First-principles data

compound & space group & functional & energy of formation [eV per atom] & measured \\
\hline
bismuth oxide & Pnma, No. 62 & PBE & -1.1 & Bi2O3 (P21/c): formation enthalpy -571 kJ/mol (298 K) \\
Cu3CdMn4O12 & Im-3 & r2SCAN & -1.6 & - \\
nickel orthotitanate & I4/mmm, No. 139 & r²SCAN+U & -2.0 & - \\
YHf2O5F & Pc & r2SCAN & -3.9 & - \\